Computed values

Crystal	Case	Functional	Remark	Enthalpy of mixing from the two-dimensional end members CdGeBr6 and CdGeCl6 of the same structure type [meV atom⁻¹]
CdGeBr4Cl2	2D slab	GGA-PBE	doubtful: it includes the strain energy of another functional's geometry	1.517